Calculated properties

According to transition-state theory on RPBE with r²SCAN+rVV10's prefactor, a single Co adatom on Au(100) (remark: the same calculation in r2SCAN+rVV10 missed its lab check on barriers; the prefactor is assumed, and may be tenfold off; only a scale, as the barrier is under 3 kT) has an atomic exchange rate per path, adatom with surface atom, at 250 °C of 2.7e+11 s⁻¹ and an atomic exchange rate per path, adatom with surface atom, at 400 °C of 5.1e+11 s⁻¹.